First-principles data

Formula; Symmetry; Case; Method; Result
Al2Ge2O7; P21/m; neutral vacancy on the oxygen sublattice (site 5 of 5), 44-atom simulation cell, with respect to the elemental phases; GGA-PBEsol; formation energy E_f 3.9 eV
RbKBrI; P4/mmm; S substituting for I, 1 in 8; LDA; "calculated largest energy gap near the Fermi level 3.281 eV; calculated electronic gap between occupied and empty levels 0.000 eV"
Zr4Rh4Sb3As; P-43m; -; r²SCAN; B0 151 GPa
Cu2GeTe3; Cm; -; HSEsol; DOS within ~0.4 eV of EF 0.088 states/eV per atom